Calculated properties

compound; functional; remark; result
Pb3Zr/a-HfO2; DFT (r2SCAN); a learned potential made the glass; "Φm,vac (separated metal slab) 3.688 eV; ideal work of separation with unrelaxed surfaces 0.892 J/m^2"
I-42d CuGaSe2(110) on P-4m2 AlGaAs2(100) [zincblende (110)]; r2SCAN+rVV10; -; "work of separation per unit interface area 1.54 J/m^2; distance between the closest film and substrate atoms 2.35 Å; interfacial dipole 0.05 eV"